monoclinic Sc₄BBrCl₄(010) (C2/m), 5.3 Å thick layer by r2SCAN => density of states within about 0.2 eV of the Fermi level 0.638 states/eV per atom
trigonal Ga₃ZnY₃Ge₂ (P31m), neutral yttrium-site vacancy (VY), 27-atom supercell, elemental reference states by r2SCAN => defect formation energy 2.41 eV
monoclinic SnGe₁₃C₂ (Cm), arsenic-for-germanium substitution (AsGe) (site 1 of 13), on 1 of 39 sublattice sites by HSE06 (remark: doubtful: it includes the strain energy of another functional's geometry) => substitution energy 0.77 eV
trigonal SnHf₂S₆ (P3̄1m), freestanding sheet, 3-layer slab by LDA => ionization potential 6.74 eV
α-cristobalite GeO2 (P41212), Nb substituting for Ge, 1 in 8 by r2SCAN => lattice constant a 5.135 Å, lattice constant c 7.171 Å, mean distance from the doped site to its 4 nearest neighbours 1.868 Å, change in volume per atom 7.018 %
orthorhombic LaMgNO(100) (Pca2₁), 8.5 Å thick layer by AM05 => ionization potential 3.21 eV
trigonal VNb₂TaN₄(112̄0) (P3m1), 4.3 Å thick layer by optPBE-vdW (remark: doubtful: it includes the strain energy of another functional's geometry) => surface energy 3.10 J/m²
cubic PdRuV₆ (Pm3̄), neutral palladium on the ruthenium site (Pd_Ru), 32-atom supercell, elemental reference states by BEEF-vdW (remark: doubtful: it includes the strain energy of another functional's geometry) => defect formation energy 0.64 eV
Ga₂Ru₂La₂C, (100)-oriented film, around 13 Å in thickness, indices relative to the ordered structure's axes, outermost Ga exchanged for Si by HSE12s+SOC => work function 3.69 eV
monoclinic Sn₃Pt₂MgSr₂ (Cm) by HSE06 (remark: doubtful: it includes the strain energy of another functional's geometry) => energy of formation -0.82 eV per atom
orthorhombic AgAu₄Pt (Cmmm), neutral gold on the platinum site (AuPt), 36-atom supercell, elemental reference states by r²SCAN+D3(BJ) => defect formation energy -0.13 eV
monoclinic Al₄Cu₂Co(110) (C2/m), 7.9 Å thick layer by r2SCAN => work function 4.32 eV
PtMn (P4/mmm), V substituting for Pt, 1 in 16 by r2SCAN => density of states within about 0.4 eV of the Fermi level 0.444 states/eV per atom, spin polarisation near the Fermi level 9.68 %, net spin moment of the cell 2.539 μB, largest spin moment on one atom 3.766 μB
orthorhombic Al₂BAs₃(100) (Imm2), 11.2 Å thick layer by PBEsol => computed smallest direct gap 0.943 eV
orthorhombic Ni₂LiNa₃K₂O₄ (C222) by PBEsol => spin polarisation near the Fermi level -97.21 %, shear modulus (Hill average) 12.28 GPa, Young's modulus (Hill average) 33.76 GPa, highest zone-centre vibration of the computed cell 686.1 cm⁻¹, largest spin moment on one atom 0.728 μB, energy of mixing from KNa2NiO2 and KLi2NiO2 in the I4/mmm structure 10.85 meV/atom
A15 AuNb₃, platinum-for-niobium substitution (PtNb), on 1 of 24 sublattice sites by HSE06 => substitution energy -1.38 eV